(110) TiCrIrZn surface (space group No. 216), 10.7 Å film
functional: DFT (LDA)
net moment: 0.64 μB per atom